SbS (space group No. 88) by r2SCAN+rVV10 => theoretical electronic band gap 1.91 eV
W3Al (space group P4/nmm) by GGA-PBEsol => E_form -0.03 eV per atom
Ag8Ru8O27 (space group No. 1) by r²SCAN => largest site-resolved magnetic moment 1.06 Bohr magnetons, saturation magnetisation μ_0M_s 0.03 T, modulus of the electron spin polarization P(E_F) 1 %
SrGeN2 (space group I-42d), (101) surface by r²SCAN => specific surface energy 1.36 J/m²
cubic Zr3N4 by HSE => theoretical minimum direct band gap 1.56 eV, ρ_calc 7.16 g/cm^3, energy above the lowest-energy combination of other phases 58 meV atom⁻¹; vs experiment: band gap = 1.6 eV (cubic (c-Zr3N4)), density = 7.15 g/cm³ (cubic (c-Zr3N4))
RbNa2Al4Hf6N13 (space group No. 164) by r2SCAN+rVV10 => V/N 12.3 Å3/atom
Rh2BiTe (space group No. 187) by r²SCAN => shear elastic modulus 41 GPa, modulus of elasticity in tension 112 GPa
Sr2PN3 (space group No. 64) by r2SCAN+rVV10 => ρ_calc 4.81 g/cm^3, energy above the lowest-energy combination of other phases -181 meV atom⁻¹, cohesive energy E_c 4.92 eV per atom
AgAu2Al6(01-11) surface (space group No. 164) by r²SCAN => work function 4.23 eV
Ra3GaN3 (space group No. 176) by r²SCAN => shear elastic modulus 16 GPa, modulus of elasticity in tension 42 GPa
AlSiS3 (space group R-3) by HSE => theoretical minimum direct band gap 3.44 eV
LiCu3AlSbO6(13-1) surface (space group No. 5) by r²SCAN => specific surface energy 1.02 J/m²
W7Si14N28F (space group No. 174) by r²SCAN => net magnetic moment μ 0.00 Bohr magnetons per atom
Ba8Pb4O15 (space group No. 99), spin-restricted by HSE => theoretical electronic band gap 0.48 eV
Zn6SnO8 (space group No. 225) by r²SCAN => shear elastic modulus 63 GPa, modulus of elasticity in tension 168 GPa
TlO(OH) (space group R3m), (0001) surface by r2SCAN+rVV10 (remark: may be polar) => specific surface energy 0.48 J/m²
Ti2TaOs2Ag2 (space group No. 139) by r²SCAN => shear elastic modulus 65 GPa, modulus of elasticity in tension 170 GPa
Al4O2(BO4)(BO3) (space group No. 36), (010)-oriented surface by r2SCAN+rVV10 => semilocal ionization energy 8.26 eV, semilocal EA 2.43 eV
Ba6PdCu (space group P-31c), (10-10) surface, another cut by r²SCAN => work function 2.31 eV
Be2Si2C3 (space group No. 119) by GW (G0W0 from r2SCAN) => theoretical electronic band gap 1.45 eV
TlNdS2 (space group No. 166), P_S defect by the study of a defect in HSE06 (on r2SCAN+rVV10's structures) (remark: 4f levels left out) => E_A − E_VBM of the defect (HSE06) 0.17 eV, distance of the deepest charge transition level from the closer band edge, calculated with HSE06 0.17 eV
KBa2ReO6 (space group No. 14) by r²SCAN => shear elastic modulus 29 GPa, modulus of elasticity in tension 77 GPa
K3V2AsO8 (space group No. 1) by GW (G0W0 from r2SCAN) => theoretical electronic band gap 5.04 eV
LiMgCd3InO6 (space group No. 15), V_O defect by the study of a defect in HSE06 (with r2SCAN's lattice and size correction) => depth of the deepest anion vacancy level from the nearest band edge (HSE06) 0.30 eV, HSE06 donor charge transition level below the conduction band minimum 0.22 eV